Simulation summary

- ZrTiSi4 in Amm2, neutral Zr-on-Ti antisite, 30-atom cell: DFT-PBEsol electronic density of states near the Fermi level (within about 0.4 eV) 0.266 states/eV per atom
- ordered Ga0.5Al0.5As in Pmn21, orthorhombic, point defect Zn_Ga, 1/8 substitution: AM05 (remark: doubtful: it includes the strain energy of another functional's geometry) substitution energy E_sub 1.07 eV